Simulation summary

At the r2SCAN+rVV10 level, InGaS$_2$ (No. 186) shows a magnetic moment per atom of 0.00 μB per atom.

According to r2SCAN+U, with HSE06's ε∞, CrTaO4 (P2/c) has a highest Γ-point phonon frequency including LO–TO splitting of 839 cm-1 and a static birefringence Δn(0) of 1.18.

According to DFT (r2SCAN), rhombohedral PbNb$_2$O$_6$ (No. 160) has a calculated band gap of 3.12 eV.

At the r2SCAN+rVV10 level, Ag3Au2 (I4/mmm) shows a calculated band gap of 0.00 eV.